Computed values

maricite-type AgMgVO4, Ni-on-Mg substitution by DFT-HSE06 → acceptor level (0/1-) above Ev 3.55 eV, acceptor level (0/1-) below Ec 0.27 eV
alpha-quartz GeO2 (space group No. 152), interstitial H atom next to a missing Ge atom by DFT-HSE06 (remark: v_Ge–H_i can rearrange into a lower defect) → acceptor level (0/1-) above Ev 3.03 eV, acceptor level (0/1-) below Ec 2.44 eV
Ge(SO3)2 (space group No. 14), F-on-O substitution, 4e (0.3, 0.72, 0.59) by r2SCAN with HSE06 band edges → donor level (1+/0) above Ev 2.39 eV, donor level (1+/0) below Ec 2.68 eV, acceptor level (0/1-) above Ev 4.23 eV, acceptor level (0/1-) below Ec 0.84 eV
wolframite-type GaTaO4 (space group P2/c), Ti on Ta's site by r2SCAN with HSE06 band edges (remark: further charges may be stable) → acceptor level (0/1-) above Ev 1.16 eV, acceptor level (0/1-) below Ec 3.99 eV, double acceptor level (1-/2-) above Ev 4.99 eV, double acceptor level (1-/2-) below Ec 0.15 eV
In3GaO6 (space group No. 206), Sn-on-In substitution by DD-RSH-CAM (remark: further charges may be stable) → donor level (1+/0) above Ev 3.80 eV, donor level (1+/0) below Ec 0.02 eV
C (space group No. 227), C self-interstitial next to substitutional Al by DFT-r2SCAN (remark: Al_C–C_i(+2) has rearranged away from the named sites) → transition level (2+/0) above Ev 0.79 eV
TiSnO3 (space group P21/m), F on O's site, site 2e at 0.81 0.25 0.33 by DFT-HSE06 → donor level (1+/0) above Ev 2.22 eV, donor level (1+/0) below Ec 0.86 eV
Sc2(SeO3)2(SeO4) (space group No. 14), Cl-on-O substitution, 4e (0.23, 0.53, 0.48) by DD-RSH-CAM → donor level (1+/0) above Ev 3.78 eV, donor level (1+/0) below Ec 3.96 eV, acceptor level (0/1-) above Ev 4.80 eV, acceptor level (0/1-) below Ec 2.94 eV
SrSiN2 (space group No. 14), Si self-interstitial by DFT-HSE06 (remark: further charges may be stable) → transition level (4+/2+) above Ev 0.64 eV, transition level (4+/2+) below Ec 3.44 eV, double donor level (2+/1+) above Ev 2.06 eV, double donor level (2+/1+) below Ec 2.01 eV, donor level (1+/0) above Ev 2.47 eV, donor level (1+/0) below Ec 1.60 eV
alpha-Al2O3 (space group No. 167), O self-interstitial next to a C-on-Al substitution by PBE0 → double donor level (2+/1+) above Ev 1.95 eV, transition level (1+/1-) above Ev 3.37 eV, transition level (1-/3-) above Ev 5.83 eV
Cu2CdSnTe2S2 (space group No. 42), missing Cd atom by DFT-HSE06 → acceptor level (0/1-) above Ev 0.03 eV, acceptor level (0/1-) below Ec 0.53 eV, double acceptor level (1-/2-) above Ev 0.12 eV, double acceptor level (1-/2-) below Ec 0.44 eV
Cd2ZnTe3 (space group No. 9), missing Te atom, 4a (0.14, 0.08, 0.38) by r2SCAN+rVV10 with HSE06 band edges (remark: further charges may be stable) → transition level (2+/0) above Ev 0.71 eV, transition level (2+/0) below Ec 1.05 eV, transition level (0/2-) above Ev 1.43 eV, transition level (0/2-) below Ec 0.34 eV